Calculated properties

## In8Te3Se4S (P3m1, No. 156), neutral vacancy on the In sublattice (V_{In}) (site 3 of 8), 48-atom supercell
r2SCAN+D3(BJ)-ATM results
remark: doubtful: the moment doesn't fit the electron count, so bands are partly filled on this k-mesh
net spin moment of the cell: 0.553 μB
largest spin moment on one atom: 0.056 μB

## PtBi2Se (R-3m, No. 166), neutral vacancy on the Se sublattice (V_{Se}), 28-atom supercell
AM05 results
density of states within about 0.4 eV of the Fermi level: 0.499 states/eV per atom

## SrZnO2(11-20) surface (R-3m, No. 166), slab thickness = 5.7 Å
HSE results
ionization energy: 5.2 eV

## TmTl, (110) film, about 11 Å thick
GGA-PBEsol results
density of states within about 0.2 eV of the Fermi level: 4.975 states/eV per atom
spin polarisation near the Fermi level: -86.21 %
largest spin moment on one atom: 1.250 μB

## Sc6RuP2 (P31m), neutral H interstitial, 27-atom cell, from the pure elements
GGA-PBEsol results
defect formation energy: -0.7 eV

## PdTeI (P4_2/mmc, No. 131), S dopant on a Te site (S_{Te}), 1 of 8 replaced
HSE results
remark: doubtful: the cells may differ in a second way, such as a distortion that only some of them made, so their differences needn't come from the stated change
density of states within about 0.4 eV of the Fermi level: 0.151 states/eV per atom

## Cd5S3Te2 (Imm2, No. 44)
GGA-PBEsol results
calculated band gap: 0.2 eV
experiment: CdS0.6Te0.4 (alloy): optical gap = 1.54 eV (film, direct allowed transition, Tauc plot)

## Hf2NbCN2(110) surface (I4mm, No. 107), slab thickness = 4.5 Å
rMS-RPBEl results
density of states within about 0.2 eV of the Fermi level: 0.444 states/eV per atom

## UNI (P4/nmm), sheet, 2 layers
rVV10 results
cleavage energy: 0.4 J/m2

## Mg2LaPt (Cmcm, No. 63), In dopant on a Mg site (In_{Mg}), 1 of 12 replaced
DFT-LDA results
remark: doubtful: it includes the strain energy of another functional's geometry
substitution energy: -0.5 eV

## Hf2GaAl3 (R-3m, No. 166), Mn dopant on a Hf site (Mn_{Hf}), 1 of 8 replaced
DFT-LDA results
remark: doubtful: it includes the strain energy of another functional's geometry
substitution energy: 2.4 eV

## Rb2LiHgF6 (Fm-3m)
SevenNet-0 (machine-learned potential) results
longitudinal speed of sound in a polycrystal: 3.132 km/s
transverse speed of sound in a polycrystal: 1.543 km/s
elastic Debye temperature: 203.5 K

## WMo (Amm2, No. 38), neutral Mo on the W site (Mo_{W}) (site 3 of 3), supercell size: 36 atoms, chemical potential limit: Mo-rich
WC results
remark: doubtful: it includes the strain energy of another functional's geometry
defect formation energy: 0.0 eV

## CaY6Se8 (Fm-3m, No. 225), neutral B in an interstitial position (B_{i}), vs. pure elements, 60 atoms/cell
HSE results
remark: doubtful: it includes the strain energy of another functional's geometry
defect formation energy: 2.1 eV

## NaAlSi (P4/nmm, No. 129), neutral vacancy on the Na sublattice (V_{Na}), 24-atom supercell
GGA-PBEsol results
remark: doubtful
density of states within about 0.4 eV of the Fermi level: 0.175 states/eV per atom

## NiS2(100) surface (Pnnm, No. 58), slab thickness = 18.1 Å
GGA-PBEsol results
surface energy: 0.7 J/m2